Calculated properties

Within WC, O4 Sc1 Ta1 (space group I$\bar{4}$m2, tetragonal) is found to have a hole effective mass m$_h$* harmonically averaged over directions of 1.767 m_e.

Cu7 In1 O4 (space group C2/m, monoclinic) was studied in LDA, where its hole effective mass m$_h$* harmonically averaged over directions equals 1.441 m_e.